- a-HfO2 (6.7 OH/nm²), reaction HfCl4 → HfCl3* + Cl* at a full inhibitor layer of octylphosphonic acid (bound by OctPO3H2 + OH* → PC8H17O3* + H* + H2O; 5.0 per nm²), lateral cell area 1.19 nm², under 10 Pa of gas: transition-state theory on ωB97M-V//r²SCAN+rVV10 (remark: not checked against measurements; from a constrained structure, not a true saddle; one patch of a glass that a learned potential made; the final products' energy is unknown; the reference layer relaxed to a lower form; with estimated vibrations) log10 of the net rate per site in s⁻¹ at 150 °C, ignoring competing reactions -30.3, log10 of the net rate per site in s⁻¹ at 250 °C, ignoring competing reactions -24.8, log10 of the net rate per site in s⁻¹ at 350 °C, ignoring competing reactions -21.1